Calculated properties

Calculations on gaseous HOCl⁺ (doublet, cation of: hypochlorous acid) with ωB97X-D3(BJ) yield an O–H distance of 0.991 Å, an O–Cl distance of 1.561 Å and a θ_Cl-O-H of 110 deg.
With ωB97X-D3(BJ), we obtain for the reactant complex of the gas-phase oxidative addition MoCp(CO)(NO) + CH3OH → MoH(CH3O)Cp(CO)(NO) (singlet) a d(O–H) for the bond broken by the reaction of 0.96 Å, an O-H MBO (bond broken on reaction) of 0.94, a distance between the Mo and O atoms that become bonded in the reaction of 2.24 Å, a Mayer bond index of the Mo-O bond that the reaction creates of 0.30, a distance between the Mo and H atoms that become bonded in the reaction of 2.68 Å and a Mayer bond index of the Mo-H bond that the reaction creates of 0.00.